Simulation summary

metallic silver (space group #225), substitutional Nb atom by RPBE (remark: it's magnetic in only some functionals) → m_loc(Nb defect), sign relative to the total moment of the cell 1.47 μ_B